amorphous In-Ga mixed oxide with a molar In-to-Ga ratio of 1:2, In atom (bonded to 6 O; to 5 O without the defect; 3.38 Å from the defect) at interstitial H (charge +1; as a hydroxyl; nearest metals Ga at 2.4 Å, In at 2.6 Å, Ga at 3.1 Å, Ga at 3.2 Å and In at 3.2 Å) by HSE06 on r²SCAN geometries (remark: such values missed their lab check, which had only other elements; a learned potential made the glass; includes a lasting rearrangement of the glass) -> QCC C_Q for In-115 -168 MHz
amorphous Ga-Zn mixed oxide with a molar Ga-to-Zn ratio of 1:5, O atom (bonded to 4 Zn; 3.78 Å from the defect) at interstitial H (charge +1; as a hydroxyl; nearest metals Zn at 2.4 Å, Zn at 2.6 Å, Zn at 3.1 Å, Ga at 3.1 Å and Zn at 3.1 Å) by r2SCAN (remark: such values missed their lab check; a learned potential made the glass; the sign means little, as η is near 1) -> ¹⁷O C_Q 1.52 MHz, quadrupolar asymmetry parameter η$_Q$ 0.98
one P atom on a free-standing trigonal-prismatic (1H) MoS$_2$ monolayer with one upper-plane S atom exchanged for O, resting site of an atom coming from above by r²SCAN+rVV10 (remark: bonds of the sheet break open) -> out-of-plane height above the sheet mid-plane 2.15 Å, QTAIM charge of P 0.72 e, magnetic moment of P inside the projector-augmented-wave sphere 0.29 μ_B, smallest separation between the guest phosphorus and any oxygen atom of the host sheet 1.62 Å, smallest separation between the guest phosphorus and any molybdenum atom of the host sheet 2.48 Å, maximum atomic displacement Δr$_{max}$ within the membrane 0.88 Å
short-circuited TaN(111)/Hf$_{0.5}$Zr$_{0.5}$O$_2$(001)/TaN(111) capacitor with a polar Pca2_1 film and Ta-terminated electrodes, 8 cation planes thick, ordered alloy, rock-salt TaN strained to fit the film, abrupt single-domain model, polarization counted from cubic fluorite, with 1/2 O added for each outermost cation at its top interface, polarized toward the top interface, at the interface that the polarization points toward by r²SCAN+rVV10 (remark: not checked against measurements; an electrode reconstructed) -> area-normalised count of contacts from film oxygen to electrode tantalum 13.9 per nm², shortest distance from a film oxygen atom to an electrode tantalum atom 1.95 Å, average O(film)–Ta(electrode) bond length 2.07 Å, area-normalised count of contacts from film zirconium to electrode tantalum 15.1 per nm², shortest distance from a film zirconium atom to an electrode tantalum atom 2.98 Å, average Zr(film)–Ta(electrode) bond length 3.41 Å
the reactant complex of the gas-phase ligand exchange WO(CH3)2F2 + Al(CH3)3 → WO(CH3)3F + Al(CH3)2F, singlet by ωB97X-D3(BJ) -> d(Al–F) for the bond formed by the reaction 3.86 Å, Mayer bond order (MBO) of the Al–F bond created during the reaction 0.00
gaseous Co(CO)(py), name: carbonyl(pyridine)cobalt by ωB97M-V//ωB97X-D3(BJ) (remark: not checked against measurements) -> adiabatic ionization energy (AIE) 5.38 eV
decomposition of adsorbed Si$_2$Cl$_6$ to adsorbed SiCl$_2$SiCl$_3$ and adsorbed Cl on silicon-terminated CoSi$_2$(111) with 16.1 preadsorbed silicon atoms per square nanometer, surface cell area 1.12 nm² by r²SCAN+rVV10//rev-vdW-DF2 (remark: the same calculation in rev-vdW-DF2 missed its lab check on clean surfaces' barriers) -> activation barrier relative to the adsorbed reactant 0.86 eV, E$_{TS}$ − E(gas-phase reactant) 0.37 eV, E$_{TS}$(covered) − E$_{TS}$(clean), both relative to the gas phase 0.05 eV
short-circuited metal-insulator-metal stack (metal: Mo(110), insulator: wurtzite Al$_{0.67}$Sc$_{0.33}$N(0001)), 8 cation planes thick, ordered alloy with zigzag chains of the rarer cation, bcc Mo strained to fit the film, abrupt single-domain model, with 1/3 N removed and 1/3 O added for each outermost cation at its top interface, polarized away from the top interface, planes counted from the interface that the polarization points away from by r²SCAN+rVV10 (remark: not checked against measurements) -> out-of-plane polar cation–anion displacement in cation layer 8 0.55 Å
c-In$_2$O$_3$, indium-site zinc next to a missing indium atom, In sites: CN = 6 to O, d$_{avg}$ = 2.18 Å, and CN = 6 to O, d$_{avg}$ = 2.19 Å, M = 2 μB (q = 0), 1 μB (q = -1) by DD-r²SCAN -> mass-weighted structural difference ΔQ = (Σ m$_i$ ΔR_i²)^½ between charge states 0 and -1 4.49 amu^½ Å, maximum atomic displacement between charge states 0 and -1 0.55 Å
gas-phase dissociation GaMe3(py) → GaMe2(py) + CH3, py: pyridine by r²SCAN-D4//ωB97X-D3(BJ) (remark: not checked against measurements) -> BDE at 0 K 2.73 eV
hydroxylated anatase TiO2(001), with 4.7 terminal OH per nm², Si atom (bonded to 4 F, and to O of the surface) of intact adsorbed SiF4, coverage 0.78 per nm² by r²SCAN ΔSCF on r²SCAN+rVV10 geometries (remark: its lab check passed, but had no case like this; the real surface's full reconstruction is left out) -> BE(Si 2p3/2) relative to E$_{vac}$ of the surface prior to adsorption (single-line experimental calibration) 109.36 eV
an As vacancy near the interface of HfO2 on Ga-terminated GaAs(001), 7.6 Å into the GaAs from interface 1, the upper cation-terminated (001) face of GaAs against HfO2, at a site bonded to 4 Ga, Fermi level at the VBM of GaAs, against grey As by HISS (remark: one site in one model; includes a wider rearrangement of the stack; not checked against measurements) -> E^f (q = -2) 6.63 eV
a shorted capacitor of polar (Pca21) HfO2 (001) between N-ended ZrN(111) electrodes, 8 cation planes thick, rock-salt ZrN strained to fit the film, abrupt single-domain model, polarization counted from cubic fluorite by LDA on r²SCAN+rVV10 geometries (remark: not checked against measurements; the electrode is strained by up to 6.9%; an electrode reconstructed) -> out-of-plane electric field E$_z$ inside the film (negative if antiparallel to P) 8.1 MV/cm
Be-substituted GaAlAs$_2$ (P-4m2, 3.12% of Al atoms replaced, dopant density 3.4×10²⁰ cm⁻³), long-range-ordered alloy, regularly spaced neutral dopants, constrained to the pristine r2SCAN cell, no SO coupling by LAK on r²SCAN geometries (remark: the same calculation in HSE06 missed its lab check) -> blue shift of the absorption edge 0.127 eV, hole effective mass from the plasma frequency 0.488 mₑ, ħω_p 0.983 eV
bare GaN(10-10), surface Ga atom (bonded to 3 N, and to Cl of the adsorbate; 0.1 Å below the adsorbate-free surface's top heavy atom; one of 2 alike) beside reacted Si2Cl6 (split into Cl4Si2 (on Ga and N) and 2 × Cl (on Ga)), coverage 1.01 per nm² by HSE06 ΔSCF on r²SCAN+rVV10 geometries (remark: its lab check passed, but had no case like this; its calibration, in a metal, may not carry over; other products may be lower) -> BE(Ga 2p3/2) relative to E$_{vac}$ of the surface prior to adsorption (single-line experimental calibration) 1122.86 eV
SiO$_2$(101) (α-cristobalite, 4.9 single silanols/nm²), band of the Si-O stretch of OH bonded to Hf and Si (one mode per cell) at the reacting site after the step O-H* + HfCl4 → O-HfCl3* + HCl, cell area 1.6 nm² by PBEsol (remark: the product may have lower forms) -> mean bond distance of the stretching bonds 1.685 Å
Al$_3$YN$_4$ [Cm, #8], aluminum-site manganese, ordered alloy, Wyckoff position 2a, coordinated by 4 N at an average distance of 1.95 Å by HSE06 (remark: this method missed its lab check) -> maximum stable charge state 3 e, q$_{min}$ (lowest stable charge state) -1 e
extra W atom in OSG (SiCOH) with a methyl group on every Si, E$_F$ − E$_{VBM}$ = E$_g$/2 by PBEsol on r²SCAN geometries (remark: not checked against measurements; the glass is a bond-switching model; no lower charge was tried) -> minimum-energy charge state q 0.00 e
zircon-type HfSiO$_4$, interstitial cobalt by G0W0 from r²SCAN + r²SCAN relaxation energies (remark: a lower state may be missing; less sure for a partly filled d or f shell; the host's gap may be too narrow; not converged with the cell's size; not checked against measurements) -> E(0/-) - E$_{VBM}$ 6.05 eV, E(-/3-) - E$_{VBM}$ 7.05 eV
ZnGaInO$_4$ [P2/m, #10], zinc-site lithium next to gallium-site tin, no cation disorder, net spin moment per supercell 1 μB in charge state +1 and 0 μB in charge state 0 by DD-r²SCAN + one-dimensional multiphonon theory with HSE06 coupling (remark: from an extrapolated curve; such values missed their lab check badly, and real capture can be far faster) -> hole capture cross-section σ$_p$ at 300 K via direct multiphonon emission, defect charge q = 0 before capture 8.9e-15 cm²
gas-phase dissociative ionization e⁻ + Hf(OMe)4(py) → Hf(OMe)3(py)⁺ + OCH3 + 2 e⁻, py: pyridine by B2GP-PLYP-D3(BJ)//ωB97X-D3(BJ) (remark: not checked against measurements) -> thermochemical threshold at 0 K 8.85 eV
reaction Ru(acac)2(CO)2(g) + Al(CH3CH(CH2)CH3)3(g) → RuAl(s) + 9/2 CH3C(CH2)CH3(g) + 6 CO(g) + 5/2 H2(g), acac: acetylacetonate by r²SCAN+rVV10//rev-vdW-DF2 (remark: this method missed its lab check, putting depositions too far uphill) -> reaction energy (electronic) 8.71 eV, Gibbs reaction energy at 200 °C, all gases at 1 bar each -0.39 eV, Gibbs reaction energy at 300 °C, all gases at 1 bar each -2.04 eV, Gibbs reaction energy at 400 °C, all gases at 1 bar each -3.69 eV
amorphous In-Ga-Zn oxide (In:Ga:Zn = 4:2:3), O atom (bonded to 2 In and 1 Ga; 3.62 Å from the defect) at an O vacancy holding one H (charge -1; as H on metal; the missing O was bonded to 2 In and 2 Zn; nearest metals In at 1.7 Å, In at 2.1 Å, Zn at 2.3 Å, Zn at 2.3 Å and In at 3.2 Å) by LAK on r²SCAN geometries (remark: such values missed their lab check; a learned potential made the glass; metals trap two of the electrons, and in HSE06 such forms are almost never as stable as charge +1) -> ¹⁷O C_Q -3.27 MHz
Si$_{0.5}$Ge$_{0.5}$(100) with every dimer's Si capped by OH and its Ge by H, the OH groups on alternate sides of the row, band of the Si-O stretch of OH bonded to Si (mixed with the bend of OH bonded to Si; motion of the slab's own bonds; the lower in wavenumber of 2 such; 3 modes per cell) at the reacting site before the step O-H* + HfCl4 → O-HfCl3* + HCl, cell area 1.2 nm² by r²SCAN+rVV10 (remark: one random arrangement of the alloy) -> harmonic vibrational frequency (intensity-weighted average) 807 1/cm, harmonic wavenumber after deuteration (H → D) 750 1/cm
bare AlN(10-10), O atom (in C12H10Co2O6; bonded to C; 4.1 Å above the adsorbate-free surface's top heavy atom) of reacted dicobalt hexacarbonyl tert-butylacetylene (rearranged), coverage 0.59 per nm² by r²SCAN ΔSCF on r²SCAN+rVV10 geometries (remark: its lab check passed, but had no case like this; other products may be lower; less sure, as electrons probably drifted into a level that the hole pulls down) -> BE(O 1s) relative to E$_{vac}$ of the surface prior to adsorption (single-line experimental calibration) 538.90 eV
the reaction HCHO* → CH2* + O* on Mo(110) precovered with 2.3 (Cp) per nm², 1.75 nm² cell by rev-vdW-DF2 -> C-O bond length in the transition state (breaking bond) 1.89 Å, magnitude of the imaginary vibrational wavenumber at the saddle point, slab kept rigid 509 1/cm, net adsorbate charge at the transition state from Bader analysis -1.31 e, ΔE$_{ZPE}$‡ for the forward reaction -0.06 eV
H-capped diamond(111), each top C atom bonded to exactly one H, ordered monolayer of the alkene C20H40 (C-H* + R-CH=CH2 → C-CH2CH2R*, R = octadecyl), 5.21 molecules per square nanometre, with 2 in the computational cell by r²SCAN+rVV10 on rev-vdW-DF2 geometries (remark: this kind of calculation missed its lab check; such changes were mostly too negative) -> vacuum level shift ΔE$_{vac}$ on coating, excluding band bending -0.42 eV
Ta atom inserted into amorphous Ta$_{50}$Si$_{20}$N$_{30}$, relaxed from the largest voids, site-averaged by RPBE on r²SCAN geometries (remark: the same calculation in r2SCAN missed its lab check; a learned potential made the glass; other atoms move most in some hops; some hops don't start from their lowest state; an estimate, as the glass settled further at some sites; single hops understate the barrier to diffusion) -> E$_{sol}$ at the saddle point of the easiest hop, referenced to bulk Ta 1.89 eV
elementary step SiICH3* → SiCH3* + I* on the Si-terminated ZrSi2(021) surface, axes c < a < b by optB88-vdW//rev-vdW-DF2 (remark: not checked against measurements) -> surface reaction energy ΔE, each adsorbate in its own cell -0.82 eV
hydroxylated m-ZrO$_2$($\bar{1}$11) with 2.3 terminal OH, 2.3 bridging OH and 2.3 H$_2$O per nm², reaction O-H* + AlCl3 → O-AlCl2* + HCl (first ligand exchange), 1.33 nm² supercell by transition-state theory on rev-vdW-DF2//r²SCAN+rVV10 (remark: r2SCAN+rVV10 missed its lab check on barriers; a higher saddle may lie on the way; other bonds change too; the products lie above the transition state) -> common logarithm of the rate coefficient in s⁻¹ for reaction from the adsorbed state at T = 100 °C 0.1, common logarithm of the rate coefficient in s⁻¹ for reaction from the adsorbed state at T = 200 °C 2.7, common logarithm of the rate coefficient in s⁻¹ for reaction from the adsorbed state at T = 300 °C 4.4, common logarithm of the rate coefficient in s⁻¹ for reaction from the adsorbed state at T = 400 °C 5.6
encounter complex in the gas-phase protolytic reaction of WO(CH$_3$O)$_2$F$_2$ with CH$_3$OH yielding WO(CH$_3$O)$_3$F and HF, spin singlet by PW6B95-D3(BJ)//ωB97X-D3(BJ) (remark: not checked against measurements) -> ΔH(298 K) relative to separated reactants -64.3 kJ mol⁻¹
gas-phase dissociation SeH(NEt2) → SeH + NEt2 by B2GP-PLYP-D3(BJ)//ωB97X-D3(BJ) (remark: not checked against measurements) -> BDE at 0 K 1.98 eV